Computed values

Within r²SCAN+rVV10, MgCd5Te6 (Pm) (remark: doubtful: it includes the strain energy of another functional's geometry) is found to have an energy of mixing from MgTe and CdTe in the R3m structure of 1.043 meV/atom.